Sr2PtRuO6 (C2/m), at 600 K by r2SCAN meta-GGA -> phonon thermal conductivity in the a direction inside one 100 nm grain 1.5 W/mK, grain-interior phonon thermal conductivity parallel to b at 100 nm grain size 2.3 W/mK, κL ∥ c (within one 100 nm grain) 2.6 W/mK